{"formula": "orthorhombic ZrTiAs2Te2", "sg": "Imm2", "case": "neutral Zr on the Ti site, 30 atoms/cell", "xc": "PBEsol+DMFT", "maximum long-time d-shell magnetic moment in the paramagnetic phase [Bohr magnetons]": 0.044, "highest instantaneous on-site magnetic moment of the d electrons [Bohr magnetons]": 1.606}